First-principles data

Compound & Symmetry & Case & Method & Remark & Result \\
\hline
LiGa & Fd-3m & -3% biaxial strain in the (001) plane & GGA-PBE & - & mean Fermi velocity 6.208 10⁵ m/s; energy relative to the unstrained cell 5.048 meV/atom; mean in-plane stress, positive in tension -2.027 GPa \\
AgAl & P-3m1 & - & GGA-PBEsol & - & mean Fermi velocity 8.566 10⁵ m/s; shear modulus (Hill average) 26.90 GPa; Young's modulus (Hill average) 74.12 GPa; elastic constant C11 137.0 GPa; elastic constant C12 80.38 GPa; elastic constant C13 76.03 GPa \\
B2 AlIr & - & - & AM05 & - & mean Fermi velocity 3.986 10⁵ m/s; Drude plasma energy (mean over directions) 4.344 eV; resistivity times mean free path, ρλ (mean over directions) 23.38 10⁻¹⁶ Ω m² \\
α-Ti & - & at 12 GPa & GGA-PBEsol & doubtful & mean Fermi velocity 2.698 10⁵ m/s \\
ε-TiH$_{2}$ & I4/mmm, #139 & - & DFT-LDA & doubtful & mean Fermi velocity 2.454 10⁵ m/s \\
tetragonal NiRu & P4/mmm, #123 & - & GGA-PBE & doubtful & mean Fermi velocity 3.505 10⁵ m/s \\
L12 ScAl3 & Pm-3m & - & r2SCAN meta-GGA & doubtful & mean Fermi velocity 8.343 10⁵ m/s \\
L12 In$_{3}$Y & - & at 8 GPa & DFT-LDA & doubtful & mean Fermi velocity 6.781 10⁵ m/s \\
cubic NbV & Pm$\bar{3}$m, #221 & on the lattice of VMn & GGA-PBEsol & doubtful & mean Fermi velocity 5.764 10⁵ m/s \\
cubic ReO$_{3}$ & - & -3% biaxial strain in the (111) plane, other dimensions held & AM05 & - & mean Fermi velocity 9.432 10⁵ m/s; energy relative to the unstrained cell 45.16 meV/atom; mean in-plane stress, positive in tension -19.27 GPa \\
cubic Mo$_{2}$NbW & Fm$\bar{3}$m, #225 & on the lattice of TaNbMo2 & GGA-PBE & - & mean Fermi velocity 7.010 10⁵ m/s \\
Heusler AlRu$_{2}$Ti & - & - & r2SCAN meta-GGA & - & mean Fermi velocity 3.464 10⁵ m/s \\
L12 Ga$_{3}$Sc & - & -1.5% biaxial strain in the (111) plane & r2SCAN meta-GGA & doubtful & mean Fermi velocity 6.321 10⁵ m/s \\
AlPt & Pm-3m & on the lattice of ScPt & GGA-PBE & doubtful & mean Fermi velocity 9.207 10⁵ m/s \\
tetragonal TaTiSi$_{2}$ & P4/mmm, #123 & - & r2SCAN meta-GGA & doubtful & mean Fermi velocity 4.928 10⁵ m/s \\
orthorhombic BaSi & Cmcm, #63 & - & optB88-vdW & doubtful & mean Fermi velocity 3.017 10⁵ m/s \\
tetragonal AgCu$_{2}$Ni & P4/mmm, #123 & - & DFT-LDA & doubtful & mean Fermi velocity 5.351 10⁵ m/s \\
hexagonal CuPt & P$\bar{6}$m2, #187 & - & r2SCAN meta-GGA & - & mean Fermi velocity 7.891 10⁵ m/s; Drude plasma energy (mean over directions) 7.103 eV; Drude plasma energy (in the basal plane) 7.893 eV; Drude plasma energy (along c) 5.173 eV; resistivity times mean free path, ρλ (mean over directions) 8.155 10⁻¹⁶ Ω m²; resistivity times mean free path, ρλ (in the basal plane) 6.787 10⁻¹⁶ Ω m² \\
hcp Mg & - & +0.5% biaxial strain in the (0001) plane & PBE+D3 & doubtful & mean Fermi velocity 9.162 10⁵ m/s \\
L12 Al$_{3}$Lu & - & - & r2SCAN meta-GGA & doubtful & mean Fermi velocity 8.664 10⁵ m/s \\
hexagonal Ag$_{2}$TaTi & P$\bar{6}$m2, #187 & - & GGA-PBE & doubtful & mean Fermi velocity 2.799 10⁵ m/s \\
ScPt & Pm-3m & on the lattice of ScCu & rVV10 & doubtful & mean Fermi velocity 6.764 10⁵ m/s \\
hcp Re & P6$_{3}$/mmc, #194 & +2.4% biaxial strain in the (0001) plane & revPBE & doubtful & mean Fermi velocity 4.472 10⁵ m/s \\
hexagonal Al$_{2}$Mo & P6/mmm, #191 & - & GGA-PBE & doubtful & mean Fermi velocity 3.922 10⁵ m/s \\
tetragonal NbTaN$_{2}$ & P4/mmm, #123 & - & GGA-PBE & doubtful & mean Fermi velocity 8.315 10⁵ m/s \\
B11 AgTi & - & +1.5% biaxial strain in the (001) plane & GGA-PBEsol & doubtful & mean Fermi velocity 2.827 10⁵ m/s; energy relative to the unstrained cell 3.423 meV/atom \\
L12 Pd$_{3}$Ti & Pm$\bar{3}$m, #221 & on the lattice of TiZn3 & LAK & - & mean Fermi velocity 2.565 10⁵ m/s \\
CsCl-type MgLi & - & - & PBE+D3(BJ) & doubtful & mean Fermi velocity 9.044 10⁵ m/s \\
cubic AlMoNbTi & F$\bar{4}$3m, #216 & on the lattice of TiNbMoRu & GGA-PBEsol & - & mean Fermi velocity 2.416 10⁵ m/s; shear modulus (Hill average) 57.41 GPa; Young's modulus (Hill average) 158.0 GPa; elastic constant C11 258.2 GPa; elastic constant C12 189.7 GPa; elastic constant C44 81.11 GPa \\
tetragonal CdTi & P4/nmm, #129 & - & GGA-PBEsol & doubtful & mean Fermi velocity 3.740 10⁵ m/s \\
CsCl-type AgLi & - & - & WC & doubtful & mean Fermi velocity 8.984 10⁵ m/s \\
cubic CuLi$_{3}$ & Pm$\bar{3}$m, #221 & - & r2SCAN meta-GGA & doubtful & mean Fermi velocity 7.001 10⁵ m/s \\